Computed values

formula & system & functional & remark & E(+1/-1) − E$_{V}$, with E$_{V}$ of Si [eV] \\
\hline
interstitial H near the interface of SiO2 on Si(001) under 1.5% biaxial compression & 0.5 Å into the amorphous SiO2 from interface 1, bonded to 1 Si at charge +1, bonded to 1 Si at charge -1 & r2SCAN & one site in one model; one charge is only metastable; a lower state of another sort isn't counted; the same calculation in HSE06 missed its lab check & 1.07 \\